Simulation summary

RPBE//rev-vdW-DF2 predicts that the reaction BC* → B* + C* on Si-terminated MnP-type RhSi(011) (axes b < a < c) (remark: only an estimate, as no saddle converged) has an energy barrier for the surface reaction from the adsorbed initial state of 1.83 eV.

r2SCAN+rVV10//rev-vdW-DF2 predicts that the reaction MoH(EtCp)2* → Mo(EtCp)2* + H* on Mo(110) (remark: the same calculation in rev-vdW-DF2 missed its lab check) has an energy barrier for the surface reaction from the adsorbed initial state of 0.16 eV.

optB88-vdW//rev-vdW-DF2 predicts that the reaction AlH3(N(CH3)3)* → AlH2(N(CH3)3)* + H* on Al/Ni-terminated NiAl(110) precovered with 1.2 acac per nm² (1.64 nm² cell, acac: acetylacetonate) (remark: the same calculation in rev-vdW-DF2 missed its lab check on clean surfaces' barriers) has an energy barrier for the surface reaction from the adsorbed initial state of 0.12 eV and an energy of the activated complex relative to the reactant in the gas phase of -1.73 eV.

RPBE//rev-vdW-DF2 gives SiIOCH(CH3)2(a) → CH3CH(CH3)O(a) + SiI(a) on the Si-terminated (111) surface of TiSi2 with the C54 structure an energy barrier for the surface reaction from the adsorbed initial state of 1.04 eV.

RPBE//rev-vdW-DF2 gives splitting of chemisorbed SiH2N(CH3)2 into adsorbed SiHN(CH3)2 and a hydrogen adatom on Si-terminated NbSi2(10-12) an energy barrier for the surface reaction from the adsorbed initial state of 0.43 eV.

RPBE//rev-vdW-DF2 predicts that splitting of chemisorbed SiHCl3 into adsorbed SiHCl2 and a chlorine adatom on Si-terminated NiSi2(111) (remark: the reactant is unbound in this method, so this means little) has an energy barrier for the surface reaction from the adsorbed initial state of 0.87 eV.

optB88-vdW//rev-vdW-DF2 gives the reaction Ni(CH2CHCH2)(Cp)* → Ni(CH2CHCH2)* + (Cp)* on Ni-terminated δ-Ni2Si(100) (axes b < a < c) (remark: the same calculation in rev-vdW-DF2 missed its lab check; the saddle has no imaginary mode on a rigid slab) an energy barrier for the surface reaction from the adsorbed initial state of 0.28 eV and an energy of the activated complex relative to the reactant in the gas phase of -2.82 eV.

r2SCAN+rVV10//rev-vdW-DF2 predicts that the reaction Me-amd* → CH3NC(CH3)NCH2* + H* on Ru(0001) (Me-amd: N,N'-dimethylacetamidinate) (remark: the same calculation in rev-vdW-DF2 missed its lab check) has an energy barrier for the surface reaction from the adsorbed initial state of 0.48 eV.

optB88-vdW//rev-vdW-DF2 predicts that CH3CHNHCH3* → CH3CNHCH3* + H* on Ni/Si-terminated NiSi(111) (remark: the same calculation in rev-vdW-DF2 missed its lab check; the barrier may be too low, as DFT didn't follow the whole path) has an energy barrier for the surface reaction from the adsorbed initial state of 1.18 eV.

optB88-vdW//rev-vdW-DF2 gives the reaction CH3NC* → CH2NC* + H* on Ru/Si-terminated CsCl-type RuSi(110) (remark: the same calculation in rev-vdW-DF2 missed its lab check) an energy barrier for the surface reaction from the adsorbed initial state of 1.42 eV.

rev-vdW-DF2 gives bond cleavage in MoNCl4* yielding MoNCl3* and Cl* on the Mo/N-terminated (001) facet of β-phase Mo2N (remark: this method missed its lab check) an energy barrier for the surface reaction from the adsorbed initial state of 0.63 eV.

r2SCAN+rVV10//rev-vdW-DF2 gives the reaction CH3CHCH2* → CH3CHCH* + H* on Si-terminated IrSi(011) (axes b < a < c) (remark: the same calculation in rev-vdW-DF2 missed its lab check) an energy barrier for the surface reaction from the adsorbed initial state of 0.82 eV and an energy of the activated complex relative to the reactant in the gas phase of -0.62 eV.